First-principles data

Task: estimate the r2SCAN result for N on O's site in amorphous InGaZnO4 (charge +1, as N bonded to an O, with O bonded to Ga at 1.87 Å, and N bonded to Ga at 1.89 Å, Ga at 1.92 Å, Zn at 2.06 Å) (remark: a learned potential made the glass).
Answer: O-N bond length 1.542 Å, highest harmonic frequency from a partial Hessian of the defect atoms only 776 cm^-1, Bader effective charge of that O -0.86 e and Bader effective charge of that N -0.93 e

Task: estimate the rev-vdW-DF2//r2SCAN+rVV10 result for the etch step (*N)3Si(NH2) + HF(g) + H2O(g) → (*N)3SiF + H2O(g) + NH3(g) (HF replacing NH2, with H2O as the proton's relay) on a-Si3N4 with 4.3 NH2/nm² and 4.3 NH/nm² (Si site with initial Si-N bond lengths of 1.73, 1.73, 1.79 and 1.79 Å, cleavage of the 1.73 Å bond, 1.16 nm² surface cell) (remark: not checked against measurements; its edge-sharing tetrahedra may be unusually reactive; one patch of a glass that a learned potential made; one site of one small amorphous model; the surface is metastable, as it has a lower form).
Answer: reaction energy from separated reactants to separated products -1.00 eV, final-state energy relative to the separated reactants (products still adsorbed) -1.95 eV and E(both gaseous products desorbed) − E(both adsorbed) 0.95 eV

Q: What does B2GP-PLYP-D3(BJ)//ωB97X-D3(BJ) give for the gas-phase dissociative electron attachment e⁻ + GeMe(NH2)2 → Ge(NH2)2 + CH3⁻ (remark: not checked against measurements)?
A: The thermochemical threshold at 0 K is 1.04 eV.

Q: What does r2SCAN give for H_i in a-In-Ga-Zn-O (In:Ga:Zn = 3:2:1) (charge state -1, H forms a hydroxyl on an O with two Zn neighbours (2.04, 2.15 Å) and one In (2.51 Å), nearest other O 1.73 Å from H) (remark: a learned potential made the glass; this method's wavenumbers just missed their lab check)?
A: The harmonic O–H stretch wavenumber is 3179 cm^-1, the O-H bond length is 0.993 Å and the Bader charge of H is 0.59 e.

Task: estimate the PBEsol on r2SCAN+rVV10 geometries result for a freestanding (011)-oriented HfO2 thin film 8 cation layers thick, cut from the ferroelectric orthorhombic Pca2_1 phase (c-axis polarization, per 37 Å² cell: 2 extra OH⁻ on the positive side, 2 extra H⁺ on the negative side) (remark: not checked against measurements; includes the effect of the field from its faces' net charge; it may have no barrier to the lower form; rough, as the bare film leaves this phase; only metastable).
Answer: ΔE per surface charge pair added by H2O uptake, vs. the bare slab (negative if favorable) -0.741 eV

Task: estimate the PBEsol on r2SCAN geometries result for Cu_W in cubic W in Pm-3n (most favorable crystallographically distinct site) (remark: not checked against measurements).
Answer: solution energy of Cu relative to bulk Cu 1.10 eV

Task: estimate the rev-vdW-DF2 result for the bond scission of adsorbed CH3N that gives CH3* and N* on ruthenium (10-15) (remark: this method missed its lab check).
Answer: E_TS − E_IS, with the adsorbed reactant as initial state 1.36 eV

Task: estimate the HSE06 on r2SCAN geometries result for an O atom (bonded to 1 In and 2 Ga; 3.92 Å from the defect) at an O vacancy holding one H (charge +1; as H on metal; the missing O was bonded to 1 In and 3 Ga; nearest metals Ga at 2.0 Å, In at 2.3 Å, Ga at 2.4 Å, Ga at 2.9 Å and In at 3.6 Å) in amorphous In-Ga oxide (In:Ga = 1:5) (remark: such values missed their lab check; a learned potential made the glass).
Answer: C_Q (e²qQ/h) of ¹⁷O 6.63 MHz

Task: estimate the LDA result for (Lu, Ta)-codoped t-HfO2 (P42/nmc) with dopants on 3.12% and 3.12% of cation sites, respectively (fully relaxed Hf30LuTaO64 supercell, one special quasi-random structure) (remark: the same calculation in r2SCAN+rVV10 missed its lab check; the cell is held, and may deform if free; functionals disagree widely).
Answer: mean strain-clamped static permittivity, electronic plus ionic 62.7, smallest eigenvalue of the static ε_r tensor at zero strain change 18.9, intermediate principal static κ at fixed strain 81.1 and highest principal component of the static clamped-strain permittivity 88.2

Q: What does transition-state theory on HSE06-D3(BJ)//r2SCAN+rVV10 give for trimethylaluminium adsorbed on a full inhibitor layer of aniline (bound by aniline + OH* → C6H6N* + H2O; 4.5 per nm²), less one molecule per cell, on amorphous Al2O3 surface bearing 7.2 OH groups per nm² (lateral cell area: 1.11 nm²) (remark: not checked against measurements; one patch of a glass that a learned potential made; the slab has a lower form; with estimated vibrations)?
A: The Arrhenius activation energy of molecular desorption at 250 °C is 0.87 eV, the decadic logarithm of the molecular desorption rate constant in s⁻¹ at 150 °C is 5.4, the decadic logarithm of the molecular desorption rate constant in s⁻¹ at 250 °C is 7.5 and the decadic logarithm of the molecular desorption rate constant in s⁻¹ at 350 °C is 8.8.

Task: estimate the PBEsol result for the S-for-Al substitution at the coincidence-type interphase boundary between (111)-oriented Al3Sc and (0001)-oriented Ru (0.87 nm² of interface per solute atom, supercell with 3:13 surface cells, rotation angle 16.1°, in-plane strains in Ru of 2.7% and 2.7%) (remark: the same calculation in r2SCAN missed its lab check; an idealized interface, with no sites tried inside the Ru; the two sides sheared, so it depends on the coverage; the conductor would break within itself first).
Answer: Δ(2γ_int) per solute atom in the Rice-Wang model, solute on the Ru fracture surface (negative = embrittling) -1.18 eV

Task: estimate the B3LYP-D4/C-PCM result for the aqueous cleavage of the In-O bond of In(OH)2(H2O)-OSn(OH)3 (a cluster model of an oxide of In, Ga, Zn or Sn, such as IGZO or ITO) by F⁻ (explicit solvation by 3 further H2O, 1 mol dm⁻³ etchant, mechanism in which the metal first coordinates the new ligand) (remark: this method missed its lab check; the metal has fewer neighbors than in many solids, so may react far more easily than its film; the metal may hold too few waters; ωB97M-V's barriers on metals are below measured ones; forms with a further bridge, which can be much lower, were left out).
Answer: increase in Gibbs energy at 25 °C across the pair of points setting the barrier in ωB97M-V 34.0 kJ/mol

Task: estimate the r2SCAN-D4//ωB97X-D3(BJ) result for the gas-phase dissociative ionization e⁻ + SiCl3(Me-amd) → SiCl2(Me-amd) + Cl⁺ + 2 e⁻ (Me-amd: N,N'-dimethylacetamidinato) (remark: not checked against measurements).
Answer: thermochemical threshold at 0 K 17.49 eV

Q: What does CCSD(T)//ωB97X-D3(BJ) give for the gas-phase dissociative ionization e⁻ + PH2(NEt2) → PH(NEt2)⁺ + H + 2 e⁻ (remark: not checked against measurements)?
A: The thermochemical threshold at 0 K is 9.54 eV.

Task: estimate the HSE06 result for interstitial Cu in alpha-Ga2O3 in R-3c (remark: a lower state may be missing; this method missed its lab check on levels).
Answer: FWHM at 300 K of the luminescence from hole capture by a centre of charge +1 0.76 eV

Q: What does LDA on r2SCAN+rVV10 geometries give for an O-site vacancy defect within a 180° ferroelectric domain wall lying in the (10-10) plane of wurtzite ZnO (IDB*-type inversion domain wall (zigzag), defect in the 0 charge state, areal defect density 1/101 Å⁻²) (remark: not checked against measurements)?
A: The defect–domain-wall binding energy (positive = attractive) is 0.102 eV and the energy difference between the two domains (absolute value) is 0.001 eV.

Q: What does harmonic transition-state theory on RPBE//rev-vdW-DF2 give for RuF* → Ru* + F* on Al-terminated RuAl(100) (remark: an earlier saddle may be higher)?
A: The log10 of the rate constant of the forward reaction in s⁻¹ at 200 °C is 11.4, the log10 of the rate constant of the forward reaction in s⁻¹ at 300 °C is 11.5, the log10 of the rate constant of the forward reaction in s⁻¹ at 400 °C is 11.7 and the common logarithm of the rate constant of the back reaction in s⁻¹ per site, at 300 °C and unit coverages is 5.3.

Q: What does harmonic transition-state theory on r2SCAN+rVV10//rev-vdW-DF2 give for the reaction CHC* → CH* + C* on Si-terminated ZrSi2(021) (axes c < a < b) (remark: the same calculation in rev-vdW-DF2 missed its lab check on barriers)?
A: The log10 of the rate constant of the forward reaction in s⁻¹ at 200 °C is -0.1, the log10 of the rate constant of the forward reaction in s⁻¹ at 300 °C is 2.2, the log10 of the rate constant of the forward reaction in s⁻¹ at 400 °C is 3.8 and the common logarithm of the rate constant of the back reaction in s⁻¹ per site, at 300 °C and unit coverages is -5.6.

Task: estimate the RPBE on rescaled PBEsol geometries result for the crystal surface cut parallel to the (7 -1 1) plane of cubic Ir in Fm-3m (unreconstructed (100) vicinal) (remark: not checked against measurements).
Answer: specific surface energy 2.66 J/m²

Q: What does transition-state theory on HSE06-D3(BJ)//r2SCAN+rVV10 with a ωB97M-V cluster correction give for the reaction SiHCl3(g) → SiHCl2* + Cl* (dissociative adsorption; SiHCl2 goes to the Ge atom and Cl to the Si atom) at two bonded surface atoms (bare Si and bare Ge) on otherwise H-passivated Si(110) surface (1.25 nm² slab cell) (remark: r2SCAN+rVV10 missed its lab check on barriers)?
A: The log k (base 10, s⁻¹) referenced to the adsorbed state, T = 800 °C is 10.1 and the log k (base 10, s⁻¹) referenced to the adsorbed state, T = 1000 °C is 10.3.

Q: What does LAK give for monoclinic Pd2PbBi in Cm (r2SCAN-relaxed structure, c < a < b)?
A: The constant-mean-free-path ρλ (harmonic mean over the three principal axes) is 20.1 ×10⁻¹⁶ Ω m².

Task: estimate the binary-encounter-Bethe (BEB) theory on Hartree-Fock orbitals with an ωB97M-V threshold result for gaseous Al(SiMe3)Cl2 (name: dichloro(trimethylsilyl)aluminium) (remark: not checked against measurements).
Answer: total ionization cross section at an incident electron energy of 70 eV 20.6 Å², total ionization cross section at an incident electron energy of 100 eV 19.7 Å², total ionization cross section at an incident electron energy of 200 eV 15.1 Å², total ionization cross section at an incident electron energy of 500 eV 8.62 Å² and total ionization cross section at an incident electron energy of 1000 eV 5.16 Å²

Q: What does HSE06 give for wurtzite GaN with Zn on 16.7% of the cation sites and Ti on 16.7% of the cation sites (stress-free, one quasi-random Ga32Zn8Ti8N48 cell, single domain) (remark: not checked against measurements)?
A: The stiffness coefficient C11 is 317 GPa, the stiffness coefficient C12 is 134 GPa, the stiffness coefficient C13 is 110 GPa, the stiffness coefficient C33 is 319 GPa and the stiffness coefficient C44 is 83 GPa.

Q: What does RPBE//rev-vdW-DF2 give for Rh(acac)3 adsorbed on Rh(111) precovered with 3.8 NH per nm² (1.57 nm² cell, acac: acetylacetonate) (remark: the same calculation in rev-vdW-DF2 missed its lab check on clean surfaces)?
A: The surface binding energy of the adsorbate, E_b (negative if bound) is 2.83 eV and the shift in adsorption energy vs. the clean surface (positive if weaker) is 1.28 eV.

Task: estimate the scalar-relativistic LDA result for the isolated neutral Zr–Zr diatomic system (lowest electronic state found, unrestricted calculation) (remark: unlike r2SCAN's).
Answer: number of excess majority-spin electrons at a distance of 0.3 Å 2, number of excess majority-spin electrons at a distance of 0.4 Å 0.00, number of excess majority-spin electrons at a distance of 1.3 Å 2, number of excess majority-spin electrons at a distance of 1.4 Å 2, number of excess majority-spin electrons at a distance of 1.5 Å 2 and number of excess majority-spin electrons at a distance of 1.6 Å 2

Q: What does ωB97M-V/SMD//B3LYP-D4 give for the fifth intermediate in the aqueous cleavage of the Si-N bond of Si(NH2)2F-NHSiH3 (a cluster model of silicon nitride) by water (6 further explicit waters, in pure water, associative path; at this point: adduct)?
A: The Si-N Wiberg bond order (bond to the leaving group) is 0.41, the IAO-derived charge of the silicon center is 1.79 e, the IAO atomic charge on the departing N atom is -0.94 e and the Si-O WBO (newly formed bond) is 0.87.

Task: estimate the PBE0-D3(BJ)/SMD//B3LYP-D4 with no outer waters result for the aqueous equilibrium [CrOF4(H2O)] + HF ⇌ [CrF5(OH)] + H2O (remark: not checked against measurements, and ωB97M-V/SMD's mean absolute error on binding constants is 8.1 log units).
Answer: log K at 25 °C -35.8

Q: What does r2SCAN+rVV10 give for the reaction SiH4(g) → SiH3* + H* (dissociative adsorption; SiH3 goes to the P atom and H to the In atom) at two bonded surface atoms (bare In and bare P) on bare InP(110) (periodic cell with a 1.47 nm² cross section)?
A: The saddle-point distance R(Si···P) of the bond formed in the reaction is 2.58 Å, the saddle-point distance R(H···In) of the bond formed in the reaction is 1.97 Å, the TS bond length of the scissile Si-H bond is 1.69 Å and the lower limit on ν_i of the TS imaginary mode is 336 cm^-1.

Q: What does LDA give for wurtzite Al0.67Sc0.33N with Y on 8.33% of the cation sites (stress-free, one quasi-random Al28Sc16Y4N48 cell, uniform polarization reversal through the layered hexagonal structure) (remark: not checked against measurements)?
A: The energy barrier for polarization reversal is 52.7 meV per formula unit and the E_reversed − E_initial (dopants fixed in place) is 4.3 meV per formula unit.

Q: What does r2SCAN with semicore states give for an O atom (bonded to 2 In and 1 Ga at 1.82 to 2.16 Å) in amorphous In-Ga-Zn oxide (In:Ga:Zn = 3:1:2) (defect-free, quenched sample 1) (remark: such values missed their lab check; a learned potential made the glass)?
A: The C_Q (e²qQ/h) of ¹⁷O is 4.33 MHz.

Q: What does ωB97X-D3(BJ) give for gaseous In(O2CH) (name: (formato)indium)?
A: The centre-to-ligand In–O distance is 2.345 Å and the O–In–O valence angle is 56 °.

Task: estimate the r2SCAN result for a substitutional nitrogen impurity (N_O) in an amorphous oxide of Ga and Zn in the atomic ratio 1:1 (first shell of the O site before the defect is introduced: Ga at 1.89 Å, Zn at 1.94, 1.97 and 2.05 Å) (remark: a learned potential made the glass; not checked against measurements, and a related check on crystals missed; the RPA puts such levels lower in energy; one site in one model).
Answer: (+1/−1) CTL below the CBM 1.28 eV